Calculated properties

r2SCAN+U gives Ag2MgMnO4 [P2/m] an electron effective mass m* of 1.60 m0.